Task: estimate the DFT-HSE06 result for an N-vacancy defect near the interface of pseudomorphically strained Al0.25Ga0.75N on GaN(0001) (4.2 Å into the GaN from interface 1, the Ga face, (0001), of GaN against Al0.25Ga0.75N, total charge +2, reaction: H in the N vacancy → the vacancy + H on a nearby anion) (remark: one path at one site in one model; the products have a lower arrangement; not checked against measurements).
Answer: reverse activation energy 0.91 eV and E_FS − E_IS 1.49 eV

Task: estimate the HSE06-D3(BJ)//r2SCAN+rVV10 result for the etch step *HfBr + HBr(g) → *HfBr-Br + H (on 1 O) (HBr splitting its H-Br bond; once the site has reacted with 1 HBr) on amorphous HfO2 with an unpassivated surface (1.19 nm² supercell) (remark: not checked against measurements; a barrierless path may exist; a lower path may exist; one patch of a glass that a learned potential made; the product is barely a minimum).
Answer: reverse activation energy 0.01 eV

Q: What does HSE06-D3(BJ)//r2SCAN+rVV10 give for the etch step Cl(g) → Cl (on its neighbour Si), with none of the surface's bonds parted (the first reaction of Cl• near the Si-Si back bond of (*O)(*Si)(*SiCl)SiCl; O inserted in one of its back bonds) on mono-Cl-terminated Si(100)-(2×1) (one Cl bonded to each dimer atom) (1.18 nm² supercell) (remark: this method missed its lab check on barriers; a structure isn't fully relaxed; another bond may react more easily; its electronic state is in doubt; semilocal DFT tends to lower or remove radicals' barriers; the etchant has already bound at the start; the path was followed in a higher electronic state; the saddle covers only part of the step; the saddle may be that of another motion)?
A: The reverse activation energy is 0.25 eV.

Q: What does DFT-r2SCAN give for a Si dangling bond (backed by two N and one O) near the interface of Si4O5N2 on Si(001) (1.9 Å into the amorphous Si4O5N2 from interface 1, total charge 0, reaction: Si-H + H2S → Si-SH + H2) (remark: one path at one site in one model; an end point may not be fully relaxed; the products have a lower arrangement; not checked against measurements)?
A: The reverse activation energy is 1.99 eV and the E_FS − E_IS is 0.22 eV.